Relaxed structures from a DFT study of HCOOH adsorbed on fluorinated β-Ga2O3(010), with 2.9 terminal F and 8.7 bridging F per nm²

They can include metastable forms and reference structures, such as a clean host or a free molecule. Learned potentials proposed many of the starting structures, and made any amorphous part.

A slab (CF32Ga48H2O58), relaxed in r2SCAN+rVV10 with the first 48 atoms held:
141
Lattice="11.595 0 0 -2.9132 11.8541 0 0 0 27" pbc="T T F"
F 0.421 1.846 5.002
F 6.207 1.847 5.006
F 2.45 10.017 5.001
F 8.243 10.016 5
F 1.438 5.93 5.186
F 7.235 5.929 5.186
F 4.337 5.929 5.371
F 10.134 5.93 5.371
Ga 0.072 5.023 6.224
Ga 5.868 5.022 6.224
Ga 2.802 6.839 6.224
Ga 8.6 6.838 6.224
F 1.545 0.019 6.572
F 7.342 0.02 6.572
Ga 1.179 1.976 6.566
Ga 6.975 1.976 6.567
O 1.456 3.825 6.609
F 4.438 3.794 6.647
O 7.253 3.825 6.608
F 10.237 3.793 6.646
O 1.418 8.035 6.608
O 7.216 8.034 6.609
F -1.565 8.067 6.646
F 4.232 8.066 6.645
Ga 1.692 9.885 6.566
Ga 7.489 9.884 6.566
F 1.327 11.842 6.574
F 7.125 11.844 6.573
O 0.003 5.939 7.832
O 2.871 5.923 7.832
O 5.801 5.938 7.832
O 8.669 5.922 7.832
O 2.711 2.022 7.922
O 8.508 2.022 7.923
Ga 2.882 4.02 7.894
Ga 8.68 4.019 7.893
Ga -0.009 7.841 7.893
Ga 5.79 7.84 7.894
O 0.161 9.838 7.921
O 5.959 9.839 7.92
Ga 4.268 1.071 8.055
Ga 10.066 1.071 8.054
O 0.104 1.823 8.086
O 5.9 1.823 8.087
O 2.77 10.037 8.085
O 8.567 10.038 8.085
Ga -1.396 10.79 8.053
Ga 4.402 10.79 8.053
Ga 5.768 4.844 9.315
Ga -0.041 4.859 9.338
Ga 2.909 7.012 9.32
Ga 8.704 7.009 9.323
O 4.157 3.969 9.372
O 9.95 3.979 9.389
O -1.282 7.884 9.376
O 4.509 7.9 9.37
O 7.338 3.849 9.463
O 1.537 3.851 9.472
O 1.335 8.01 9.474
O 7.131 8.015 9.468
O 4.259 0.059 9.588
O 10.069 0.059 9.587
Ga 1.338 1.859 9.561
Ga 7.146 1.863 9.558
Ga 1.533 10.002 9.562
Ga 7.332 10.004 9.56
O -1.391 11.801 9.588
O 4.409 11.8 9.584
Ga 2.979 4.08 10.88
Ga 8.784 4.081 10.927
O 0.063 5.859 10.896
O 5.847 5.88 10.85
O 2.809 5.99 10.864
O 8.598 6 10.866
Ga -0.112 7.774 10.895
Ga 5.68 7.788 10.885
O 2.791 2.088 10.995
O 8.596 2.076 10.973
O 0.086 9.773 10.986
O 5.882 9.779 10.983
Ga 4.368 1.083 11.126
Ga 10.165 1.083 11.127
O 0.173 1.969 11.081
O 5.971 1.956 11.071
O 2.705 9.906 11.081
O 8.507 9.897 11.077
Ga -1.484 10.778 11.13
Ga 4.311 10.784 11.127
O 4.223 4.112 12.353
O 9.969 4.141 12.435
Ga 0.017 4.845 12.447
Ga 5.867 4.843 12.365
Ga 2.811 6.996 12.397
Ga 8.618 7.002 12.399
O -1.347 7.761 12.368
O 4.434 7.769 12.364
Ga 7.266 1.927 12.547
O 1.606 3.919 12.55
O 7.414 3.905 12.459
O 1.269 7.96 12.54
O 7.056 7.958 12.531
O 1.475 0.015 12.622
O 7.259 0.021 12.616
Ga 1.455 1.919 12.561
Ga 1.43 9.946 12.559
Ga 7.228 9.95 12.553
O 1.407 11.848 12.619
O 7.226 11.845 12.618
F -0.074 2.117 13.801
F 5.677 2.135 13.78
O 8.693 2.099 13.831
F 5.857 5.954 13.829
F 2.991 9.737 13.825
F 8.785 9.72 13.808
O 5.797 9.765 13.846
O 2.88 2.13 13.881
Ga 3.15 3.966 13.857
F 2.823 5.911 13.896
F 0.144 5.983 13.889
F 8.617 5.982 13.912
Ga -0.279 7.908 13.889
Ga 5.531 7.921 13.863
O 0.006 9.754 13.858
Ga 8.876 3.961 14.021
Ga 4.266 0.911 14.219
Ga 10.072 0.921 14.216
Ga -1.382 10.95 14.226
Ga 4.423 10.973 14.223
F 5.8 0.023 15.091
F -2.909 11.851 15.088
O 7.263 4.089 15.188
F 2.902 0.01 15.267
F 8.702 0.009 15.274
F 10.082 4.068 15.32
F 3.993 4.126 15.429
F 4.898 7.71 15.48
F -1.041 7.777 15.459
H 5.277 4.726 16.224
C 7.171 4.781 16.208
H 8.047 5.199 16.711
O 6.047 5.064 16.764

A slab (CF32Ga48H2O58), relaxed in r2SCAN+rVV10 with the first 48 atoms held:
141
Lattice="11.595 0 0 -2.9132 11.8541 0 0 0 27" pbc="T T F"
F 0.421 1.846 5.002
F 6.207 1.847 5.006
F 2.45 10.017 5.001
F 8.243 10.016 5
F 1.438 5.93 5.186
F 7.235 5.929 5.186
F 4.337 5.929 5.371
F 10.134 5.93 5.371
Ga 0.072 5.023 6.224
Ga 5.868 5.022 6.224
Ga 2.802 6.839 6.224
Ga 8.6 6.838 6.224
F 1.545 0.019 6.572
F 7.342 0.02 6.572
Ga 1.179 1.976 6.566
Ga 6.975 1.976 6.567
O 1.456 3.825 6.609
F 4.438 3.794 6.647
O 7.253 3.825 6.608
F 10.237 3.793 6.646
O 1.418 8.035 6.608
O 7.216 8.034 6.609
F -1.565 8.067 6.646
F 4.232 8.066 6.645
Ga 1.692 9.885 6.566
Ga 7.489 9.884 6.566
F 1.327 11.842 6.574
F 7.125 11.844 6.573
O 0.003 5.939 7.832
O 2.871 5.923 7.832
O 5.801 5.938 7.832
O 8.669 5.922 7.832
O 2.711 2.022 7.922
O 8.508 2.022 7.923
Ga 2.882 4.02 7.894
Ga 8.68 4.019 7.893
Ga -0.009 7.841 7.893
Ga 5.79 7.84 7.894
O 0.161 9.838 7.921
O 5.959 9.839 7.92
Ga 4.268 1.071 8.055
Ga 10.066 1.071 8.054
O 0.104 1.823 8.086
O 5.9 1.823 8.087
O 2.77 10.037 8.085
O 8.567 10.038 8.085
Ga -1.396 10.79 8.053
Ga 4.402 10.79 8.053
Ga -0.035 4.849 9.32
Ga 5.765 4.851 9.323
Ga 2.914 7.002 9.338
Ga 8.701 7.016 9.315
O 4.155 3.978 9.377
O 9.961 3.961 9.37
O -1.284 7.892 9.371
O 4.519 7.881 9.389
O 7.338 3.846 9.469
O 1.539 3.852 9.475
O 1.337 8.01 9.472
O 7.131 8.012 9.463
O 4.264 0.059 9.59
O 10.059 0.06 9.585
Ga 1.342 1.859 9.562
Ga 7.137 1.857 9.56
Ga 1.536 10.001 9.561
Ga 7.323 9.998 9.558
O -1.385 11.8 9.587
O 4.399 11.801 9.586
Ga 2.986 4.087 10.896
Ga 8.789 4.073 10.885
O 0.065 5.871 10.864
O 5.87 5.861 10.867
O 2.811 6.002 10.896
O 8.622 5.981 10.851
Ga -0.105 7.781 10.88
Ga 5.685 7.78 10.928
O 2.788 2.088 10.986
O 8.587 2.082 10.984
O 0.083 9.773 10.996
O 5.873 9.785 10.973
Ga 4.358 1.083 11.13
Ga 10.158 1.077 11.127
O 0.17 1.955 11.081
O 5.962 1.964 11.078
O 2.701 9.891 11.082
O 8.498 9.905 11.071
Ga -1.494 10.778 11.125
Ga 4.304 10.777 11.127
O 4.221 4.1 12.369
O 10.034 4.093 12.365
Ga 0.062 4.865 12.397
Ga 5.851 4.859 12.4
Ga 2.857 7.016 12.447
Ga 8.602 7.018 12.366
O -1.35 7.749 12.354
O 4.499 7.72 12.435
O 1.605 3.901 12.54
O 7.413 3.904 12.532
O 7.055 7.956 12.459
Ga 7.203 9.934 12.547
O 1.467 0.012 12.619
O 7.243 0.016 12.618
Ga 1.444 1.915 12.559
Ga 7.241 1.911 12.553
O 1.268 7.942 12.55
Ga 1.419 9.942 12.562
O 1.399 11.845 12.623
O 7.21 11.84 12.616
F -0.117 2.124 13.825
F 5.683 2.141 13.808
O 8.672 2.096 13.846
F 8.613 5.907 13.83
F 2.948 9.743 13.801
F 8.792 9.726 13.78
O 5.776 9.762 13.83
O 2.868 2.107 13.857
Ga 8.937 3.94 13.863
Ga 3.152 3.953 13.889
F 0.051 5.95 13.896
F 2.729 5.878 13.89
F 5.853 5.88 13.913
Ga -0.276 7.895 13.857
O -0.006 9.731 13.881
Ga 5.593 7.9 14.022
Ga 4.256 0.91 14.226
Ga 10.046 0.887 14.224
Ga 4.397 10.94 14.216
Ga -1.391 10.95 14.219
F 5.783 0.01 15.088
F 8.669 11.838 15.091
O 7.208 7.774 15.187
F 4.388 7.794 15.322
F -0.029 11.851 15.267
F 5.767 11.852 15.274
F -1.117 7.735 15.431
F 3.913 4.084 15.46
F 9.57 4.15 15.481
C 7.3 7.091 16.213
H 9.194 7.142 16.227
H 6.424 6.679 16.721
O 8.424 6.81 16.77
